CCO(ads) on O-precovered Ru(0001) with an O areal density of 13.8 × 10^14 cm⁻², 1.02 nm² cell by rev-vdW-DF2 → d(C_ads–Ru_surf), shortest 2.01 angstrom, C-C bond length of the adsorbed species 1.34 angstrom, d(C–O) in the adsorbate 1.15 angstrom
monoclinic Ga2O3, boron atom occupying a gallium lattice site (BGa), on the 4i site with 4 O neighbours at a mean 1.85 Å by r2SCAN with HSE06 band edges + a polaron self-interaction correction (remark: such peaks were too low in GaN) → emission peak energy for radiative electron capture in charge state +1 1.71 eV
initially bare anatase TiO2(101) surface at an adsorbed HF coverage of 3.4 nm⁻², 1.16 nm² cell by HSE06//r2SCAN+rVV10 (remark: a rebuilt layer, which a real surface needn't reach) → valence band edge of the slab, referenced to the vacuum level -8.62 eV, absolute conduction band edge energy of the slab (vacuum scale) -4.76 eV
gaseous ZnCl(NEt2), name: chloro(diethylamido)zinc by ωB97M-V without VV10//ωB97X-D3(BJ) (remark: not checked against measurements) → mean static electronic polarizability volume α′ 14.6 Å3
single Co adatom on 2 ML pseudomorphic Cu/Co(0001) by RPBE (remark: the added element's arrangement is assumed) → nearest Cu neighbor distance at the minimum-energy binding site 2.41 angstrom, adatom height at the lowest-energy site, relative to the outermost atom of the clean surface 1.88 angstrom, q_Bader at the most stable adsorption site 0.19 e, absolute Hirshfeld spin moment of the adatom at its most stable site 2.04 μ_B, E_hcp − E_fcc 0.005 eV
SiO2 with an amorphous structure, reaction Si-O + H2O → Si-OH + H-O of one molecule with one Si-O bond, lowest found in a search over such bonds by PBE0-D3(BJ) on r2SCAN+rVV10 geometries (remark: the same calculation in r2SCAN+rVV10 missed its lab check on reaction energies; a learned potential made the glass) → ΔrE relative to the infinitely separated molecule and glass, negative if exoergic -0.80 eV
a-Si3N4 with 4.3 NH2/nm² and 4.3 NH/nm², reaction N-H* + HfCp2Me2 → N-Hf(C5H5)2Me* + CH4 (HfCp2Me2 = bis(cyclopentadienyl)dimethylhafnium) at a full inhibitor layer of butanal (bound by butanal → C4H8O*; 0.9 per nm²), 1.16 nm² cell by r2SCAN+rVV10 (remark: one patch of a glass that a learned potential made; the slab has a lower form) → d(H–C) of the reacting pair at the TS 1.41 angstrom, d(Hf–N) of the reacting pair at the TS 2.34 angstrom, d(N–H) of the reacting pair at the TS 1.27 angstrom, d(Hf–C) of the reacting pair at the TS 2.66 angstrom
gaseous Rh(NMe3), name: (trimethylamine)rhodium by ωB97M-V//ωB97X-D3(BJ) (remark: not checked against measurements; the ion is at best metastable) → adiabatic electron affinity (EA_a) -0.02 eV
freestanding (011)-oriented HfO2 thin film 6 cation layers thick, cut from the ferroelectric orthorhombic Pca2_1 phase, polar axis c, with 1 × (F⁻ added on the positive face and O replaced by F on the negative face) per 37 Å² cell by one-shot HSE06 on r2SCAN+rVV10 orbitals and geometries (remark: this method missed its lab check; the k-mesh can miss a band edge) → IE from the bulk valence band edge (P⁺ face) 9.44 eV, bulk-based ionization potential (IP) of the negative polar face 7.48 eV
wet-etch step in which acid hydrolysis with H3O⁺(aq) breaks the B-O bond of B(OH)2-OSi(OH)3 (model cluster for borosilicate glass), 3 further explicit waters, etchant at 1 mol/L, an alternative to the lowest path found, associative path by DLPNO-CCSD(T)/CBS//B3LYP-D4 plus ωB97M-V/SMD solvation (remark: this method missed its lab check; probably too high, as the hydronium must stay beside the bond) → largest free energy barrier at 25 °C measured from the reactants or any preceding minimum 86.8 kJ mol⁻¹
bare Si(111), with adatoms and rest atoms (2×2), recoil ejection of Si from the surface, kick along the outward normal to the Si atom, which has 3 Si-Si bonds to the surface and lies 0.70 Å below the highest atom, 1.54 nm² cell at 0 K by r2SCAN molecular dynamics (remark: not checked against measurements) → estimated asymptotic outward kinetic energy of Si for an initial recoil energy of 7.681 eV 0.28 eV, estimated asymptotic outward kinetic energy of Si for an initial recoil energy of 9.456 eV 2.28 eV
dissociation of AlH(NH2) into Al(NH2) and H in the gas phase by PBE0-D3(BJ)//ωB97X-D3(BJ) (remark: not checked against measurements) → bond cleavage energy at 0 K 1.80 eV
SiO2 on 4H-SiC(0001) and (000-1) (model 4), model's 3 C atoms bonded to three Si and one O in the 4H-SiC in a stack by PBEsol on HSE06 geometries (remark: atoms' shifts narrowly missed their lab check; one small model of the interface) → mean initial-state C 1s binding-energy shift (relative to the mean line inside the 4H-SiC) 1.46 eV, lowest initial-state C 1s binding-energy shift (relative to the mean line inside the 4H-SiC) 1.27 eV, highest initial-state C 1s binding-energy shift (relative to the mean line inside the 4H-SiC) 1.64 eV
glassy InGaZnO4, Ga atom (bonded to 5 O at 1.87 to 2.04 Å), defect-free, quenched sample 6 by HSE06 on r2SCAN geometries (remark: such values missed their lab check; a learned potential made the glass) → ⁷¹Ga quadrupole coupling constant (C_Q) -7.4 MHz
cubic NiSi2 [Fm-3m], phosphorus atom occupying a silicon lattice site (PSi) by PBEsol (remark: not checked against measurements) → change in defect formation energy at -1.5% volumetric strain under hydrostatic deformation 17 meV, change in defect formation energy at +1.5% volumetric strain under hydrostatic deformation -16 meV, E_f(ε) − E_f(0) for biaxial strain ε = -2% in the (001) plane 22 meV, E_f(ε) − E_f(0) for biaxial strain ε = +2% in the (001) plane -3 meV, formation energy relative to the unstrained crystal at -1% strain under [100] uniaxial stress 3 meV, formation energy relative to the unstrained crystal at +1% strain under [100] uniaxial stress -1 meV
B substituting for Si at the Σ5 (310)[001] symmetric tilt grain boundary in fluorite CoSi2, 1.12 solute atoms per nm² by RPBE (remark: not checked against measurements; a lower structure may exist) → energy of segregation from the same kind of site in bulk CoSi2 to the most stable site (negative if bound) -1.59 eV
Si0.5Ge0.5(100)-(2×1), with one H on each dimer atom, etch step (*Ge)2(*SiH)GeH + HF(g) + HF(g) → (*Ge)2(*SiH)GeF + HF(g) + H2(g) (HF replacing H, with a second HF as the proton's relay), 1.22 nm² cell by r2SCAN+rVV10 (remark: one random arrangement of the alloy) → difference in zero-point energy between the transition state and the adsorbed state (TS minus adsorbed) -0.11 eV, difference in zero-point vibrational energy between the transition state and the separated reactants 0.02 eV, ΔZPE for co-adsorbing both reactant molecules prior to reaction 0.12 eV, reaction ZPE change, ΔZPE_rxn (separated products minus separated reactants) -0.12 eV
Mg2Ni3Si Laves phase by RPBE + Boltzmann transport (remark: the same calculation in r2SCAN missed its lab check) → electron-phonon resistivity at 373 K along [100] 34.5 uOhm cm, ρph along the c axis at 373 K 9.66 uOhm cm, directionally averaged electron-phonon resistivity at 373 K 18.6 uOhm cm
vacant O site in amorphous Ga–Zn oxide (Ga:Zn = 5:1) by r2SCAN (remark: a learned potential made the glass; not checked against measurements) → standard deviation over samples of the long-range migration barrier from the deepest site, charge +2 0.21 eV
gas-phase reaction [Lu(OiPr)3]2 → 2 Lu(OiPr)3 by a collision-limit estimate on ωB97M(2)//PBE0-D3(BJ) (remark: not checked against measurements) → upper limit of log10 k∞ (k∞ in s⁻¹) at 200 °C -11.2, upper limit of log10 k∞ (k∞ in s⁻¹) at 300 °C -5.0, upper limit of log10 k∞ (k∞ in s⁻¹) at 400 °C -0.6
gas-phase ion-pair formation e⁻ + GeCl3(NEtMe) → GeCl3⁻ + NEtMe⁺ (rearranged) + e⁻ by ωB97M-V//ωB97X-D3(BJ) (remark: not checked against measurements) → thermochemical threshold at 0 K 4.35 eV
orthorhombic Hf5Rh2In4 [Pbam], r2SCAN structure, axes c < a < b by HSE06 + Boltzmann transport with a constant mean free path (remark: not checked against measurements) → orbital magnetoresistance with the field perpendicular to the current (three-axis average, field × mean free path = 100 T nm) 4.7 %, orbital magnetoresistance with the field perpendicular to the current (three-axis average, field × mean free path = 1000 T nm) 110 %, longitudinal orbital MR ratio [ρ(B) − ρ(0)]/ρ(0) at Bℓ = 100 T nm, three-axis mean 1.6 %, longitudinal orbital MR ratio [ρ(B) − ρ(0)]/ρ(0) at Bℓ = 1000 T nm, three-axis mean 19 %
4H-SiC, oxygen interstitial neighboring a titanium atom occupying a silicon lattice site (O_i–Ti_Si), 4H polytype, charge 0, Cs symmetry, local vibrational mode: the 2nd highest of 2, in a phonon gap by r2SCAN (remark: its lab check passed, but had no case like this; the structure may be metastable in r2SCAN) → isotopic shift in harmonic frequency when the defect's ¹⁶O is replaced by ¹⁸O -6.8 1/cm, isotopic shift Δω in the harmonic approximation (¹³C relative to ¹²C at a site 1.40 Å from the O of the defect) -11.1 1/cm
alpha-Al2O3 [R-3c], Cl on O's site, charge +1, no free-carrier scattering, 1e20 defects/cm³ by HSE06 (partly with r2SCAN force constants) + T-matrix and Boltzmann transport (remark: the same calculation in r2SCAN missed its lab check on dopants that give free carriers; the defect's scattering is probably a little low) → average rate of phonon scattering by defects at 2 THz from bond-stiffness changes alone 0.27 ns⁻¹, average rate of phonon scattering by defects at 3 THz from bond-stiffness changes alone 1.5 ns⁻¹, average rate of phonon scattering by defects at 4 THz from bond-stiffness changes alone 5.2 ns⁻¹, average rate of phonon scattering by defects at 6 THz from bond-stiffness changes alone 63 ns⁻¹, average rate of phonon scattering by defects at 8 THz from bond-stiffness changes alone 120 ns⁻¹, average rate of phonon scattering by defects at 12 THz from bond-stiffness changes alone 150 ns⁻¹
cubic Al [Fm-3m], Ti-P pair (Ti on Al's site and P on Al's site), 108-site supercell, 4.18 Å apart, on lattice sites 3.99 Å apart, sharing 4 host neighbours by r2SCAN (remark: this method missed its lab check on indium's pairs in Cu and Ag) → Eb (positive if bound) 0.130 eV
cubic AlAs, hydrogen interstitial (H_i), in its lowest form at each charge by DD-r2SCAN (remark: not checked against measurements) → transition level ε(-1/+1) measured from the VBM 1.12 eV, pressure dependence of the (+1/-1) level above EV, d(ET − EV)/dP -30 meV/GPa, d(EC − ET)/dp, +1/-1 level 12 meV/GPa
bulk SnO2 (P42/mnm) in which W substitutes for 4.17 mol% of the Sn (dopant density 1.1×10²¹ cm⁻³), periodic array of neutral dopants, at the undoped r2SCAN lattice, no spin-orbit coupling by TASK on r2SCAN geometries (remark: not checked against measurements; dopant states pin the Fermi level, so the carrier count is an estimate) → theoretical mean energy of the majority-spin W d level in the gap (above the valence band edge) 2.17 eV, theoretical bottom of the majority-spin W d level in the gap (above the valence band edge) 2.16 eV, theoretical top of the majority-spin W d level in the gap (above the valence band edge) 2.17 eV, filling of the majority-spin W d level in the gap 100 %, share on W of the majority-spin W d level in the gap 72 %
Y/Nb-substituted SrHfO3 in the perovskite structure (1 Hf-site Y and 1 Hf-site Nb per 8 f.u.), lowest arrangement found, stress-free, space group P-1, pseudocubic axes a ≤ b ≤ c by LDA (remark: not checked against measurements) → unit-cell edge length a 4.038 angstrom, unit cell parameter b 4.050 angstrom, cell parameter along the c axis 4.051 angstrom, formula-unit volume 66.24 Å3, mean octahedron–anion–octahedron bond angle 154.7 °, largest cell-angle deviation Δθ_max from 90° 0.5 °
hydrogenated amorphous silicon carbonitride (SiCN:H) with 21% H (modelled as Si46N32C26H28), reaction Si-H + H2O → Si-OH + H2 of one molecule with one Si-H bond, lowest found in a search over such bonds by PBE0-D3(BJ) on r2SCAN+rVV10 geometries (remark: the same calculation in r2SCAN+rVV10 missed its lab check on reaction energies; the glass is a bond-switching model; this glass's gap and easiest reactions may be those of defects) → reaction energy ΔE (from the isolated molecule and bare glass, byproduct released as gas, negative if favorable) -1.21 eV
the reaction HCOOH* → HCO* + OH* on Mo(110) precovered with 1.7 PhEt per nm², 1.75 nm² cell, PhEt: ethylbenzene by optB88-vdW//rev-vdW-DF2 (remark: the same calculation in rev-vdW-DF2 missed its lab check on clean surfaces' barriers; the search may have missed a lower arrangement of the layer) → intrinsic activation energy of the surface step, from the adsorbed reactant 0.37 eV, transition-state energy relative to the separately adsorbed products 1.68 eV
amorphous In-Ga-Zn oxide (In:Ga:Zn = 4:2:3), O atom (bonded to 1 Ga and 3 Zn at 1.90 to 2.14 Å), defect-free, quenched sample 1 by LAK on r2SCAN geometries (remark: such values missed their lab check; a learned potential made the glass) → C_Q(¹⁷O) 3.44 MHz
H3PO4-induced Si–O bond scission in Si(CH3)(OH)2–OSi(OH)3 (low-k OSG cluster model) in water, 3 further explicit waters, etchant at 1 mol/L, associative path by LC-ωPBE-D3(BJ)/SMD//B3LYP-D4 (remark: this method missed its lab check; the change with temperature is unreliable) → log₁₀(k_TST/s⁻¹) per bond (80 °C, [etchant] = 1 M) -1.4, log₁₀(k_TST/s⁻¹) per bond (160 °C, [etchant] = 1 M) -1.0